Simulation summary

When the etch step (*Si)(*SiH)2SiH + HBr(g) → (*Si)(*SiH)2SiBr + H2(g) (HBr replacing H) on H-terminated Si(110) (one H per surface Si atom) (1.25 nm² surface cell) is calculated with HSE06-D3(BJ)//r²SCAN+rVV10 (remark: not checked against measurements; includes a rearrangement after desorption), the energy required to desorb the volatile reaction product is -0.70 eV.
When the etch step (*O)Si(CH3)3 + HF(g) → (*O)SiF(CH3)2 + CH4(g) (HF replacing CH3) on trimethylsilyl-passivated SiO2 (101) surface (α-cristobalite model) with 2.4 ≡Si-O-SiMe3 and 2.4 OH per nm² (1.63 nm² surface cell) is calculated with ωB97M-V//r²SCAN+rVV10 (remark: not checked against measurements; a better way to the gas may need less), the energy of the desorbed gaseous product relative to its adsorbed state is 0.18 eV.
We ran RPBE//r²SCAN+rVV10 on the etch step (*Ge)(*Si)SiCl2 → the surface without it + SiCl2(g) (SiCl2 leaving; once the site has reacted with 1 HCl) on Si0.5Ge0.5(100) 2×1 with a single Cl bonded to each dimer atom (1.22 nm² surface cell) (remark: r2SCAN+rVV10 missed its lab check on desorption; includes the strain of a crowded layer; one random arrangement of the alloy; the product is barely a minimum) and found that its energy of the desorbed gaseous product relative to its adsorbed state is -0.33 eV.
We ran r²SCAN+rVV10 on the etch step *MoOF2 + *F → MoOF3(g) (the Mo is an adatom, and takes F from the terrace) on Mo(110) with 8.0 F/nm² on the terrace (1.12 nm² surface cell) (remark: not checked against measurements; a structure isn't fully relaxed; the open-shell product is less sure) and found that its energy of the desorbed gaseous product relative to its adsorbed state is 3.88 eV and its desorption energy of the gas-phase product from its most stable adsorbed configuration found is 4.29 eV.
When the etch step *Hf + *NH2 + HCl(g) → *Hf-Cl + NH3(g) (HCl turning NH2 into NH3) on aminated monoclinic HfO2(001), with 3.8 bridging NH2 and 3.8 bridging OH per nm² (1.06 nm² cell) is calculated with rev-vdW-DF2//r²SCAN+rVV10 (remark: not checked against measurements; a better way to the gas may need less; the surface is metastable, as it has a lower form), the energy of the desorbed gaseous product relative to its adsorbed state is 1.06 eV.
When the etch step *OH + *OH → *O + H2O(g) (H2O forming from OH and a neighbouring OH; once the site has reacted with 2 HF) on clean (0001) facet of α-Al2O3 (1.37 nm² surface cell) is calculated with r²SCAN+rVV10 (remark: not checked against measurements; a better way to the gas may need less), the energy of the desorbed gaseous product relative to its adsorbed state is 1.40 eV.
We ran HSE06-D3(BJ)//r²SCAN+rVV10 on the etch step (*N)2(*NH)SiF + HF(g) + H2O(g) → (*N)(*NH)SiF2 + *NH + H2O(g) (HF breaking the Si-N back bond (to *N), with H2O as the proton's relay) on β-Si3N4(0001) with an OH coverage of 6.0 nm⁻² and a NH coverage of 6.0 nm⁻² (1.50 nm² surface cell) (remark: not checked against measurements; a better way to the gas may need less; the surface is metastable, as it has a lower form) and found that its energy of the desorbed gaseous product relative to its adsorbed state is 0.49 eV.